formula	space group	system	theory	result
cubic Zr3Ge	Pm-3m	in the unit cell of Ti3Ge	r²SCAN+rVV10	density of states within about 0.2 eV of the Fermi level 0.891 states/eV per atom; mean Fermi velocity 4.677 10⁵ m/s
hexagonal Mo2BSi	P63/mmc	in the unit cell of Mo2BGe	SG4	density of states within about 0.2 eV of the Fermi level 0.518 states/eV per atom
trigonal Sr3OTe2	P-3m1	-	SevenNet-0 (machine-learned potential)	formation energy -1.89 eV/atom
tetragonal MnRu2Sn	P4/mmm	-	AM05	net magnetic moment 0.78 μB/atom
orthorhombic ordered ScZrSi0.5Ge1.5As2	Fmm2	-	PET-MAD-S 1.6 (machine-learned potential)	bulk modulus 87 GPa
orthorhombic BaMgLa2O5	Immm	-	TPSSh	calculated smallest direct gap 3.779 eV
InGa4AlP6	P3m1	-	PET-OMat-S (machine-learned potential)	volume 21.8 Å³/atom
tetragonal AcZn2PN4	I-42m	(100)-plane biaxial strain: +2.25%	r2SCAN	lowest optical phonon at the zone centre (negative if imaginary) 138.6 cm⁻¹; mean electronic relative permittivity 6.146; long-wavelength refractive index (mean over directions) 2.479